{"compound": "ZnMoS4", "space_group": "P2/c, no. 13", "method": "DFT (PBEsol)", "formation enthalpy [eV per atom]": -0.4}